{"compound": "gaseous TeBr3⁺", "system": "singlet, cation of: tellurium tribromide", "method": "ωB97X-D3(BJ)", "harmonic wavenumber (mode 1 of 6 in ascending order) [cm-1]": 88, "harmonic wavenumber (mode 2 of 6 in ascending order) [cm-1]": 89, "harmonic wavenumber (mode 3 of 6 in ascending order) [cm-1]": 115, "harmonic wavenumber (mode 4 of 6 in ascending order) [cm-1]": 298, "harmonic wavenumber (mode 5 of 6 in ascending order) [cm-1]": 304, "harmonic wavenumber (mode 6 of 6 in ascending order) [cm-1]": 304}
{"compound": "otherwise H-passivated (110) surface of Si", "system": "band of the Si-H stretch of SiH bonded to three Si (2 modes per cell) at the reacting site after the step SiH2Cl2(g) → SiH2Cl* + Cl* (at two bonded surface atoms (bare Ge and bare Ge)), computational cell 1.3 nm² in area", "method": "r2SCAN+rVV10", "remark": "the product may have lower forms", "harmonic wavenumber (intensity-weighted mean) [cm-1]": 2181, "anharmonic wavenumber (Morse estimate) [cm-1]": 2104, "harmonic wavenumber with D in place of H [cm-1]": 1569}
{"compound": "α-cristobalite SiO2(101) with 4.9 single silanols per nm²", "system": "band of the Ru-C stretch of CH bonded to two C and Ru (mixed with the skeletal bend at Ru bonded to five C and two O; skeletal bend at CH bonded to two C and Ru; one mode per cell) at the reacting site after the step O-H* + Ru(EtCp)(dmpd) → O-Ru(EtCp)* + Hdmpd (dmpd = 2,4-dimethylpentadienyl), 1.6 nm² cell", "method": "rev-vdW-DF2", "remark": "such values missed their lab check in r2SCAN+rVV10; the product may have lower forms; less sure, as it couples to atoms that were held", "harmonic wavenumber [cm-1]": 366}
{"compound": "monoclinic HfO2", "space_group": "P21/c", "system": "Si on Hf's site next to interstitial N, charge +3, C1 symmetry, local vibrational mode: the 3rd highest of 4", "method": "PBEsol at r2SCAN's lattice", "remark": "its lab check passed, but had no case like this; may lie within the host's longitudinal optical band", "harmonic wavenumber [cm-1]": 831}
{"compound": "beta-Si3N4", "space_group": "P63/m", "system": "Al on Si's site next to interstitial H, charge 0, C1 symmetry, local vibrational mode: the 4th highest of 5, mostly of atoms other than the defect's H, in a phonon gap", "method": "r2SCAN", "remark": "its lab check passed, but had no case like this", "harmonic wavenumber [cm-1]": 819, "harmonic wavenumber (D in place of the defect's H) [cm-1]": 796, "harmonic wavenumber (¹⁵N in place of ¹⁴N at an N 1.06 Å from the defect's H) [cm-1]": 801}
{"compound": "bare ruthenium (0001) substrate", "system": "band of the antisymmetric C-H stretch of CH3 bonded to C (2 modes per cell) at the reacting site after the step EtSH → SEt* + H* (EtSH dissociates at a bond to H), computational cell 1.0 nm² in area", "method": "r2SCAN+rVV10", "remark": "such values missed their lab check in r2SCAN+rVV10; the product may have lower forms", "harmonic wavenumber (intensity-weighted mean) [cm-1]": 3094, "anharmonic wavenumber (Morse estimate) [cm-1]": 2965, "harmonic wavenumber with D in place of H [cm-1]": 2291}
{"compound": "H-terminated Si0.5Ge0.5(100)-(2×1) (one H per dimer atom)", "system": "band of the antisymmetric C-H stretch of CH3 bonded to N (the lower in wavenumber of 2 such; 9 modes per cell) at the reacting site after the step Si-H* + Hf(NMe2)4 → Si-Hf(NMe2)3* + HNMe2, computational cell 1.2 nm² in area", "method": "r2SCAN+rVV10", "remark": "one random arrangement of the alloy; the product may have lower forms", "harmonic wavenumber (intensity-weighted mean) [cm-1]": 2989, "anharmonic wavenumber (Morse estimate) [cm-1]": 2856, "harmonic wavenumber with D in place of H [cm-1]": 2214}
{"compound": "gaseous NF2Cl⁻", "system": "doublet, in loosely held pieces, anion of: chlorodifluoroamine", "method": "ωB97X-D3(BJ)", "harmonic wavenumber (mode 1 of 6 in ascending order) [cm-1]": 73, "harmonic wavenumber (mode 2 of 6 in ascending order) [cm-1]": 77, "harmonic wavenumber (mode 3 of 6 in ascending order) [cm-1]": 152, "harmonic wavenumber (mode 4 of 6 in ascending order) [cm-1]": 582, "harmonic wavenumber (mode 5 of 6 in ascending order) [cm-1]": 955, "harmonic wavenumber (mode 6 of 6 in ascending order) [cm-1]": 1088}
{"compound": "AlN(10-10) fully covered with Al–NH2 and N–H groups (one adsorbate per top-layer Al or N)", "system": "band of the N-H stretch of weakly hydrogen-bonded NH bonded to three Al (one mode per cell) at the reacting site before the step N-H* + MoO2Cl2 → N-MoO2Cl* + HCl, computational cell 0.9 nm² in area", "method": "r2SCAN+rVV10", "harmonic wavenumber [cm-1]": 3297, "harmonic wavenumber with D in place of H [cm-1]": 2407}
{"compound": "hydroxyl-terminated α-Al2O3(0001) (15.3 μ-OH/nm²)", "system": "band of the bend of CH bonded to two C (mixed with the bend of OH bonded to two Al and Hf; the 5th highest in wavenumber of 7 such; one mode per cell) at the reacting site after the step O-H* + Hf(MeCp)2Me(OMe) → O-Hf(MeCp)2(OMe)* + CH4, computational cell 1.4 nm² in area", "method": "PBEsol", "remark": "such values missed their lab check in r2SCAN+rVV10; the product may have lower forms", "harmonic wavenumber [cm-1]": 860}
{"compound": "zincite (zinc oxide)", "system": "pair made of a nitrogen-for-oxygen substitution and a hydrogen interstitial, charge 0, Cs symmetry, local vibrational mode: the 3rd highest of 3, a bend or wag of H across its bond to N", "method": "RPBE at r2SCAN's lattice", "harmonic wavenumber [cm-1]": 752}
{"compound": "gaseous GaH(OH)", "system": "name: hydrido(hydroxo)gallium", "method": "ωB97X-D3(BJ)", "harmonic wavenumber (mode 1 of 6 in ascending order) [cm-1]": 433, "harmonic wavenumber (mode 2 of 6 in ascending order) [cm-1]": 526, "harmonic wavenumber (mode 3 of 6 in ascending order) [cm-1]": 674, "harmonic wavenumber (mode 4 of 6 in ascending order) [cm-1]": 798, "harmonic wavenumber (mode 5 of 6 in ascending order) [cm-1]": 1822, "harmonic wavenumber (mode 6 of 6 in ascending order) [cm-1]": 3912}